| Formula | Case | Theory | Remark | Result |
|---|---|---|---|---|
| gas-phase reaction NiHBr → Ni + HBr | - | ωB97M(2)//PBE0-D3(BJ) | not checked against measurements; a ground state's spin is unsure; the program warned about an electronic state | reaction enthalpy ΔHr at T = 298 K 198.9 kJ mol⁻¹ |
| gas-phase reaction C2H4 → C2H2 + H2 | - | RPBE//PBE0-D3(BJ) | not checked against measurements | reaction enthalpy ΔrH at T = 298 K 175.2 kJ mol⁻¹ |
| gas-phase oxygen transfer Pt(CH3)2(cod) + N2O → PtO(CH3)2(cod) + N2 | cod: 1,5-cyclooctadiene | PBE0-D3(BJ)//ωB97X-D3(BJ) | the same calculation in ωB97M-V missed its lab check on transition metals' reaction enthalpies; a species has a lower, rearranged form | enthalpy change of the reaction at 298 K 82.2 kJ mol⁻¹ |
| gas-phase reaction cyclo[C(CH2CH3)(SiCl3)CHCHCHCH] → EtCp + SiCl3 | - | r²SCAN-D4//PBE0-D3(BJ) | not checked against measurements | reaction enthalpy ΔrH at T = 298 K 264.6 kJ mol⁻¹ |